{"formula": "reduced-density amorphous InGaZnO4 (ρ = 5.24 g cm⁻³)", "case": "O atom (bonded to 2 Ga and 2 Zn; 3.38 Å from the defect) at interstitial H (charge -1; as a hydroxyl; nearest metals Ga at 2.5 Å, In at 2.8 Å, Zn at 3.1 Å, Ga at 3.2 Å and Zn at 5.4 Å)", "xc": "r2SCAN", "remark": "not checked against measurements; a learned potential made the glass; it may ionize in a larger cell; metals trap two of the electrons, and in HSE06 such forms are almost never as stable as charge +1; includes a lasting rearrangement of the glass; without the cell's charged background, about 0.2 eV higher per unit of positive charge; with the core hole its sign may differ", "O 1s binding energy shift without final-state effects, relative to the O average in the defect-free film [eV]": 1.01, "O 1s binding energy shift in the initial-state approximation, relative to the same atom without the defect [eV]": 0.53}